When a substrate-free layer, 0.73 nm thick, parallel to the (100) plane of cubic PtAl (space group No. 198) (6 atomic layers, both faces Al/Pt-terminated and cut 0.92 Å above the next Al/Pt layer, with 4.2 N atoms/nm² adsorbed in an ordered layer on the top face) is calculated with RPBE on rescaled r²SCAN geometries, the DOS at E<sub>F</sub> per conductor atom is 0.322 states/(eV atom).